{"formula": "the aqueous half-reaction [Cu(C3H4N2)(H2O)4]²⁺ + e⁻ ⇌ [Cu(C3H4N2)(H2O)2]⁺ + 2 H2O", "case": "ligand, in any protonation state: imidazole", "xc": "LC-ωPBE-D3(BJ)/SMD//B3LYP-D4 with no outer waters and a literature proton hydration energy", "remark": "the same calculation in ωB97M-V/SMD missed its lab check; the method's mean absolute error on like measurements is 0.44 V", "standard half-cell reduction potential versus SHE [V]": 0.85}